At the WC level, TaWSi2 [Amm2] shows an electronic density of states near the Fermi level (within about 0.2 eV) of 0.565 states/eV per atom and an average electron speed at the Fermi level of 3.549 10⁵ m/s.
According to HSE06, Ta2Nb2GeSi [P4mm] (on the lattice of Ta2Zr2GeSi) has an electronic density of states near the Fermi level (within about 0.2 eV) of 0.390 states/eV per atom.
At the r2SCAN+SOC level, ScO2 [P-1] shows an electronic density of states near the Fermi level (within about 0.2 eV) of 0.312 states/eV per atom.
According to revTPSS, Sc2RuIn [#123] (pressurized to 1 GPa) has an electronic density of states near the Fermi level (within about 0.2 eV) of 0.350 states/eV per atom and an average electron speed at the Fermi level of 5.853 10⁵ m/s.
At the LDA level, elemental rhodium [#194] (under biaxial strain of -1% in the (0001) plane) shows an electronic density of states near the Fermi level (within about 0.2 eV) of 1.368 states/eV per atom, an average electron speed at the Fermi level of 4.462 10⁵ m/s, an energy difference ΔE with respect to the unstrained lattice of 5.089 meV per atom and a ⟨σ∥⟩ (tension positive) of -6.635 GPa.
According to LDA, ZrNiCuAl [F-43m] has an electronic density of states near the Fermi level (within about 0.2 eV) of 0.451 states/eV per atom and an average electron speed at the Fermi level of 3.802 10⁵ m/s.
At the LDA level, CdCuSb2 [Amm2] (on the lattice of AuCuSb2) shows an electronic density of states near the Fermi level (within about 0.2 eV) of 0.325 states/eV per atom and an average electron speed at the Fermi level of 10.35 10⁵ m/s.
At the PBEsol level, Fe4Al3Si [#123] shows an electronic density of states near the Fermi level (within about 0.2 eV) of 0.992 states/eV per atom, a spin polarization near the Fermi level of -47.90 %, a Voigt–Reuss–Hill shear modulus of 123.7 GPa, a VRH-averaged elastic modulus E of 309.2 GPa, a C11 of 329.9 GPa and a C12 of 151.6 GPa.
According to PBEsol, IrNi5 [#65] has an electronic density of states near the Fermi level (within about 0.2 eV) of 1.697 states/eV per atom, a spin polarization near the Fermi level of -34.17 %, a Voigt–Reuss–Hill shear modulus of 111.1 GPa, a VRH-averaged elastic modulus E of 289.0 GPa, a maximum atom-resolved spin moment of 0.597 Bohr magnetons and a Poisson's ratio (Hill) of 0.301.
At the HSE06 level, Zr5Nb [C2/m] shows an electronic density of states near the Fermi level (within about 0.2 eV) of 1.149 states/eV per atom.
According to r2SCAN+rVV10, NaBe4Sb3 [#166] has an electronic density of states near the Fermi level (within about 0.2 eV) of 0.085 states/eV per atom.
According to WC, Ge2Sn [#119] has an electronic density of states near the Fermi level (within about 0.2 eV) of 0.069 states/eV per atom.
According to LDA, Pd2B [#58] ((100) plane strained biaxially by -3.6%, remaining dimensions unchanged) has an electronic density of states near the Fermi level (within about 0.2 eV) of 0.249 states/eV per atom.
At the HSE06 level, Au2GeSSe2 [Imm2] shows an electronic density of states near the Fermi level (within about 0.2 eV) of 0.125 states/eV per atom.
According to LDA, TaTiC2 [#59] has an electronic density of states near the Fermi level (within about 0.2 eV) of 0.301 states/eV per atom.
At the GAM level, TiTaRu4Al2 [#123] shows an electronic density of states near the Fermi level (within about 0.2 eV) of 0.679 states/eV per atom.
At the LDA level, SrPtSb [P-6m2] shows an electronic density of states near the Fermi level (within about 0.2 eV) of 0.476 states/eV per atom and an average electron speed at the Fermi level of 6.226 10⁵ m/s.
At the vdW-DF3-opt1 level, LaPtCu4 [#216] shows an electronic density of states near the Fermi level (within about 0.2 eV) of 0.534 states/eV per atom.
At the HSE06 level, MoSi [P4/nmm] (on the lattice of MoAl) shows an electronic density of states near the Fermi level (within about 0.2 eV) of 0.239 states/eV per atom and an average electron speed at the Fermi level of 4.434 10⁵ m/s.
At the SCAN+rVV10 level, Sb4AlP4As [#119] shows an electronic density of states near the Fermi level (within about 0.2 eV) of 0.336 states/eV per atom.
At the rVV10 level, ZrMoS4 [#6] shows an electronic density of states near the Fermi level (within about 0.2 eV) of 0.664 states/eV per atom, a Voigt–Reuss–Hill shear modulus of 23.97 GPa, a VRH-averaged elastic modulus E of 62.05 GPa and a Poisson's ratio (Hill) of 0.294.
At the r²SCAN level, MgCuAl [#107] shows an electronic density of states near the Fermi level (within about 0.2 eV) of 0.296 states/eV per atom, an average electron speed at the Fermi level of 10.09 10⁵ m/s, a polarization-averaged intraband plasma energy of 7.649 eV, a basal-plane Drude plasma energy ħω_p of 7.412 eV, a Drude plasma energy ħω_p along the c axis of 8.102 eV and an orientation-averaged ρλ product of 9.597 10⁻¹⁶ Ω m².
At the vdW-DF2 level, Nb3CN2 [Amm2] shows an electronic density of states near the Fermi level (within about 0.2 eV) of 0.281 states/eV per atom.
According to OFR2, ZrTaNb2N4 [#99] has an electronic density of states near the Fermi level (within about 0.2 eV) of 0.430 states/eV per atom.